Calculated properties

PtTi<sub>2</sub>N (Cmcm) by r2SCAN, for its lowest face => surface formation energy per unit area 1.80 J/m^2, work function Φ 4.05 eV
Zr<sub>4</sub>BN<sub>3</sub> (Pm-3m) by r2SCAN, for its lowest face => surface formation energy per unit area 1.56 J/m^2, work function Φ 2.88 eV
LaIn4 (Imma) by r2SCAN+rVV10, for its lowest face => surface formation energy per unit area 0.84 J/m^2, work function Φ 3.90 eV
Be<sub>2</sub>ZnS<sub>3</sub> (Cmc2<sub>1</sub>) by r2SCAN+rVV10, for its lowest face => surface formation energy per unit area 0.72 J/m^2, ionization potential of the surface 6.87 eV
HfNbB3 (Cmcm) by r2SCAN, for its lowest face => surface formation energy per unit area 3.05 J/m^2, work function Φ 4.19 eV
trirutile MgBi<sub>2</sub>O<sub>6</sub> by r2SCAN, for its lowest face => surface formation energy per unit area 1.02 J/m^2, ionization potential of the surface 6.30 eV
Pd<sub>2</sub>Mg<sub>3</sub>Sc<sub>3</sub> (P4/mmm) by r2SCAN, for its lowest face => surface formation energy per unit area 0.82 J/m^2, work function Φ 3.13 eV
Er2OsCd (P4/mmm) by r2SCAN+rVV10, for its lowest face => surface formation energy per unit area 1.14 J/m^2, work function Φ 3.46 eV
Hf2S (P63/mmc) by PBEsol, for its lowest face => surface formation energy per unit area 1.62 J/m^2, work function Φ 4.93 eV
Ru<sub>2</sub>DyP<sub>2</sub> (I4/mmm) by r2SCAN, for its lowest face => surface formation energy per unit area 1.25 J/m^2, work function Φ 3.90 eV
La7Bi3N2 (I4/mmm) by r2SCAN+rVV10, for its lowest face => surface formation energy per unit area 0.52 J/m^2, work function Φ 2.60 eV
ZrMg<sub>6</sub>S<sub>8</sub> (Fm-3m) by r2SCAN, for its lowest face => surface formation energy per unit area 0.51 J/m^2
Fe<sub>4</sub>K<sub>2</sub>O<sub>7</sub> (P-31m) by r2SCAN+U, for its lowest face => surface formation energy per unit area 0.79 J/m^2, ionization potential of the surface 4.19 eV
Ni3O(OH)4 (P-3m1) by r2SCAN+U, for its lowest face => surface formation energy per unit area 0.16 J/m^2
Fe6BP (C2) by r2SCAN, for its lowest face => surface formation energy per unit area 1.67 J/m^2, work function Φ 4.24 eV